compound & case & method & remark & result \\
\hline
wurtzite-type Al$_{0.75}$Sc$_{0.25}$N doped with zinc on 2.08% of the cation sites and oxygen on 2.08% of the anion sites & stress-free, one quasi-random Al35Sc12ZnN47O cell, single domain & PBEsol & not checked against measurements & piezoelectric modulus e$_{33}$ 2.34 C/m2; piezoelectric modulus e$_{31}$ -0.74 C/m2; piezoelectric modulus e$_{15}$ -0.30 C/m2; piezoelectric modulus e$_{31}$,f of a laterally clamped film -2.07 C/m2 \\
polar o-Hf$_{0.5}$Zr$_{0.5}$O$_{2}$ with 3.12% of the cations replaced by Sr and 1.56% of the O sites left vacant as compensation & stress-free, one quasi-random Zr16Hf15SrO63 cell, single domain, axis 1 the long one and 3 along the polarization as counted from fluorite & r²SCAN+rVV10 & not checked against measurements & piezoelectric modulus e$_{33}$ -1.49 C/m2; piezoelectric modulus e$_{31}$ -1.45 C/m2; piezoelectric modulus e$_{32}$ -1.73 C/m2; piezoelectric modulus e$_{15}$ -0.24 C/m2; piezoelectric modulus e$_{24}$ 0.61 C/m2 \\
polar orthorhombic (Pca21) ZrO2 with Ce on 6.25% of the cation sites & (111) film at 0% biaxial strain, one quasi-random Zr30Ce2O64 cell, single domain, axis 1 the long one and 3 along the polarization as counted from fluorite & r²SCAN+rVV10 & not checked against measurements & piezoelectric modulus e$_{33}$ -1.72 C/m2; piezoelectric modulus e$_{31}$ -1.63 C/m2; piezoelectric modulus e$_{32}$ -1.90 C/m2; piezoelectric modulus e$_{15}$ -0.21 C/m2; piezoelectric modulus e$_{24}$ 0.74 C/m2 \\
Pca2₁ ZrO$_{2}$ with 6.25% Ge on the cation sites & (111) film at +1% biaxial strain, one quasi-random Zr30Ge2O64 cell, single domain, axis 1 the long one and 3 along the polarization as counted from fluorite & r²SCAN+rVV10 & not checked against measurements & piezoelectric modulus e$_{33}$ -1.94 C/m2; piezoelectric modulus e$_{31}$ -2.56 C/m2; piezoelectric modulus e$_{32}$ -2.19 C/m2; piezoelectric modulus e$_{15}$ -0.46 C/m2; piezoelectric modulus e$_{24}$ 0.93 C/m2 \\
polar o-Hf$_{0.5}$Zr$_{0.5}$O$_{2}$ with 3.12% of the cations replaced by Ca and 1.56% of the O sites left vacant as compensation & (001) film at +1% biaxial strain, one quasi-random Zr16Hf15CaO63 cell, single domain, axis 1 the long one and 3 along the polarization as counted from fluorite & r²SCAN+rVV10 & not checked against measurements & piezoelectric modulus e$_{33}$ -1.67 C/m2; piezoelectric modulus e$_{31}$ -1.86 C/m2; piezoelectric modulus e$_{32}$ -1.70 C/m2; piezoelectric modulus e$_{15}$ -0.33 C/m2; piezoelectric modulus e$_{24}$ 0.57 C/m2 \\
B4 ZnO with 6.25 uncompensated O vacancies per 100 O sites & stress-free, Zn48O45 cell, single domain & r²SCAN+rVV10 & not checked against measurements & piezoelectric modulus e$_{33}$ 1.20 C/m2; piezoelectric modulus e$_{31}$ -0.55 C/m2; piezoelectric modulus e$_{15}$ -0.43 C/m2; piezoelectric modulus e$_{31}$,f of a laterally clamped film -1.14 C/m2 \\
wurtzite AlN with Mg on 4.17% of the cation sites and V on 2.08% of the cation sites & stress-free, one quasi-random Al45Mg2VN48 cell, single domain & r2SCAN & not checked against measurements & piezoelectric modulus e$_{33}$ 1.50 C/m2; piezoelectric modulus e$_{31}$ -0.57 C/m2; piezoelectric modulus e$_{15}$ -0.28 C/m2; piezoelectric modulus e$_{31}$,f of a laterally clamped film -1.01 C/m2 \\
wurtzite Al0.67Sc0.33N with Ca on 6.25% of the cation sites and compensating vacancies on 2.08% of the N sites & stress-free, one quasi-random Al29Sc16Ca3N47 cell, single domain & r²SCAN+rVV10 & not checked against measurements & piezoelectric modulus e$_{33}$ 2.47 C/m2; piezoelectric modulus e$_{31}$ -0.61 C/m2; piezoelectric modulus e$_{15}$ -0.32 C/m2; piezoelectric modulus e$_{31}$,f of a laterally clamped film -2.12 C/m2 \\
polar orthorhombic (Pca21) Hf0.5Zr0.5O2 with Si on 6.25% of the cation sites & (111) film at -1% biaxial strain, one quasi-random Hf15Zr15Si2O64 cell, single domain, axis 1 the long one and 3 along the polarization as counted from fluorite & r2SCAN & not checked against measurements & piezoelectric modulus e$_{33}$ -2.22 C/m2; piezoelectric modulus e$_{31}$ -2.70 C/m2; piezoelectric modulus e$_{32}$ -1.83 C/m2; piezoelectric modulus e$_{15}$ -0.54 C/m2; piezoelectric modulus e$_{24}$ 0.75 C/m2 \\
polar o-Hf$_{0.5}$Zr$_{0.5}$O$_{2}$ with 3.12% of the cations replaced by Sr and 1.56% of the O sites left vacant as compensation & (111) film at +2% biaxial strain, one quasi-random Zr16Hf15SrO63 cell, single domain, axis 1 the long one and 3 along the polarization as counted from fluorite & PBEsol & not checked against measurements & piezoelectric modulus e$_{33}$ -1.27 C/m2; piezoelectric modulus e$_{31}$ -2.02 C/m2; piezoelectric modulus e$_{32}$ -1.75 C/m2; piezoelectric modulus e$_{15}$ -0.40 C/m2; piezoelectric modulus e$_{24}$ 0.66 C/m2 \\
wurtzite-structure GaN containing 16.7 at.% zinc and 16.7 at.% silicon relative to total cations & stress-free, one quasi-random Ga32Zn8Si8N48 cell, single domain & PBEsol & not checked against measurements & piezoelectric modulus e$_{33}$ 0.72 C/m2; piezoelectric modulus e$_{31}$ -0.42 C/m2; piezoelectric modulus e$_{15}$ -0.29 C/m2; piezoelectric modulus e$_{31}$,f of a laterally clamped film -0.60 C/m2 \\
polar o-ZrO$_{2}$ with 6.25% of the cations replaced by La and 1.56% of the O sites left vacant as compensation & (111) film at +1% biaxial strain, one quasi-random Zr30La2O63 cell, single domain, axis 1 the long one and 3 along the polarization as counted from fluorite & PBEsol & not checked against measurements & piezoelectric modulus e$_{33}$ -1.46 C/m2; piezoelectric modulus e$_{31}$ -1.86 C/m2; piezoelectric modulus e$_{32}$ -1.89 C/m2; piezoelectric modulus e$_{15}$ -0.32 C/m2; piezoelectric modulus e$_{24}$ 0.74 C/m2 \\